Computed values

the gas-phase dissociation BFCl⁻ → BF + Cl⁻
functional: ωB97M-V//ωB97X-D3(BJ)
remark: not checked against measurements
0 K dissociation energy: 0.63 eV

splitting of a free, rearranged CrS3⁺ ion into neutral CrS2 and a singly charged sulfur cation
functional: ωB97M-V//ωB97X-D3(BJ)
remark: not checked against measurements; unsure, as CCSD(T) disagrees; spin-contaminated
0 K dissociation energy: 6.14 eV